Simulation summary

When the C₁₂H₁₆AgBF₄N₄O₂ (110) surface [P-4] (top layer H (out of HF), then N, C, CH and H₂N, from the bulk band edges) is calculated with r²SCAN+rVV10, the E_vac − E_VBM is 6.72 eV.
We ran DFT-HSE06 on the Ag₂RuO₂F₄ (110) surface [C2/m] (top layer F, then Ag, from the bulk band edges) and found that its E_vac − E_VBM is 7.49 eV.
When the KNdGeS₄ (10-4) surface [P2₁] (top layer K (out of K₂Nd₂Ge₂), then S, a half-occupied layer of K₂Nd₂Ge₂, 3 S, S, 3 S, KNd₂Ge₂ (out of K₂Nd₂Ge₂) and 3 S, from the bulk band edges) is calculated with r²SCAN+rVV10 (remark: 4f levels left out), the E_vac − E_VBM is 4.29 eV.
When the (010) surface of CaLaFe2O6 [Pmn21] (ending in 2 O over Ca, from the bulk band edges) is calculated with DFT-HSE06, the E_vac − E_VBM is 5.94 eV.
We ran DFT-HSE06 on the ordered Rb₀.₅Li₀.₅Br (100) surface [Cmcm] (top layer RbLiBr₂, then RbLiBr₂, from the bulk band edges) and found that its E_vac − E_VBM is 7.03 eV.
We ran DFT-HSE06 on the skutterudite iridium triarsenide (110) surface (top layer As, then 2 As, from the bulk band edges) and found that its E_vac − E_VBM is 4.61 eV.
When the (011) surface of Sr3MgGe2 [Ibam] (ending in Ge over Sr, from the bulk band edges) is calculated with DFT-HSE06, the E_vac − E_VBM is 3.62 eV.
We ran DFT-r2SCAN on the silicon(IV) oxide (110) surface [I-42d] (top layer O, then Si, from the bulk band edges) and found that its E_vac − E_VBM is 10.23 eV. Measurements on SiO2 (amorphous) find an ionisation energy of 9.4 eV.
When the barium manganese arsenide (101) surface [I4/mmm] (top layer a half-occupied layer of Ba, then Mn, from the bulk band edges) is calculated with DFT-r2SCAN, the E_vac − E_VBM is 2.45 eV.
When the AgAlSeS (110) surface [Cc] (top layer S, then Al, from the bulk band edges) is calculated with DFT-HSE06, the E_vac − E_VBM is 6.69 eV.
When the CuBS₂ (10-1) surface [P2₁] (top layer B, then S, from the bulk band edges) is calculated with DFT-HSE06, the E_vac − E_VBM is 6.36 eV.
We ran DFT-HSE06 on the ZrSeS₂ (102) surface [P2₁/m] (top layer a half-occupied layer of S, then a half-occupied layer of S, Zr, a half-occupied layer of S, Se, Se, a half-occupied layer of S and Zr, from the bulk band edges) and found that its E_vac − E_VBM is 5.61 eV.
We ran DFT-r2SCAN on the AgAlGeO₄ (112) surface [I-4] (top layer a half-occupied layer of O, then AgAlGe, from the bulk band edges) and found that its E_vac − E_VBM is 6.42 eV.
When the Nd₃CuSnS₇ (11-20) surface [P6₃] (top layer Nd, then a half-occupied layer of Nd and 2 S, from the bulk band edges) is calculated with DFT-r2SCAN (remark: 4f levels left out), the E_vac − E_VBM is 4.11 eV.
We ran r²SCAN+U on the Ba₃MnSn₂O₉ (0001) surface [P-3m1] (top layer a half-occupied layer of Mn, then BaO₃, from the bulk band edges) and found that its E_vac − E_VBM is 4.58 eV.
When the zinc diarsenide (001) surface [P2₁/c] (top layer 2 As, then ZnAs, from the bulk band edges) is calculated with DFT-HSE06, the E_vac − E_VBM is 5.24 eV.
When the copper(II) hydroxyfluoride (11-1) surface [P2₁/c] (top layer F, then Cu, from the bulk band edges) is calculated with DFT-HSE06, the E_vac − E_VBM is 8.05 eV.
When the Zn₂Sn₂AsP₃ (110) surface [C2] (top layer a half-occupied layer of Zn, then P, from the bulk band edges) is calculated with DFT-HSE06, the E_vac − E_VBM is 5.29 eV.
We ran r²SCAN+rVV10 on the C₂₀H₂₄N₂O₁₄Rb₂ (1-11) surface [P-1] (top layer H (out of HO₂), then O (out of HO), a half-occupied layer of H, HO, H (out of HO), 2 O (out of HO₂) and H, from the bulk band edges) and found that its E_vac − E_VBM is 6.19 eV.
When the orthorhombic perovskite terbium orthoferrite (100) surface (top layer 2 O, then Tb, from the bulk band edges) is calculated with DFT-HSE06 (remark: 4f levels left out), the E_vac − E_VBM is 6.86 eV.
When the wurtzite-stannite Cu₂MnGeSe₄ (010) surface (top layer 2 Se, then 2 Cu, from the bulk band edges) is calculated with DFT-r2SCAN, the E_vac − E_VBM is 5.09 eV.
We ran DFT-r2SCAN on the (10-11) surface of Sr7Zr(BO3)6 [R-3] (ending in BO over O, from the bulk band edges) and found that its E_vac − E_VBM is 6.50 eV.
We ran DFT-HSE06 on the Ruddlesden–Popper Ba₃Zr₂O₇ (112) surface (top layer Ba (out of BaO), then O (out of BaO) and 2 O, from the bulk band edges) and found that its E_vac − E_VBM is 4.90 eV.
We ran DFT-HSE06 on the (012) surface of BaSbSe2F [P-1] (ending in SbSe (out of SbSe2) over Se (out of SbSe2) and Ba, from the bulk band edges) and found that its E_vac − E_VBM is 5.52 eV.